Computed values

Within HSE06 hybrid DFT, GdYIn2Al4 [P4/mmm] is found to have a magnetic moment per atom of 0.88 Bohr magnetons per atom.

Within HISS, HgCoC4N4Se4 [No. 82] (-1.6% (001) biaxial strain) is found to have an average electron effective mass of 3.82 m_0.

TaRuGe [No. 187] was studied in HSE06 hybrid DFT, where its mean density of states in a window of roughly ±0.2 eV centred on E_F equals 0.362 states/eV per atom, its mean Fermi velocity ⟨v_F⟩ equals 7.776 10⁵ m/s, its Voigt–Reuss–Hill shear modulus equals 99.36 GPa, its isotropic Young's modulus in the Voigt–Reuss–Hill (VRH) scheme equals 262.7 GPa, its elastic stiffness coefficient c11 equals 438.4 GPa and its elastic stiffness coefficient c12 equals 246.5 GPa.

Within PET-OMat-S (machine-learned potential), Sr2Co3Sb4 [No. 115] is found to have a lowest zone-centre optic mode frequency (negative when imaginary) of 49.36 cm⁻¹.